First-principles data

[PBE] titania-II: theoretical smallest direct gap = 2.621 eV [observed: TiO2 (anatase, I41/amd): smallest direct gap = 3.5 eV]
[MACE-MPA-0 (machine-learned potential)] CdZnS₂ (P4̄m2), biaxially strained by +1.5% in the (001) plane: energy relative to the unstrained structure = 1.989 meV/atom, mean biaxial stress (tension positive) = 0.914 GPa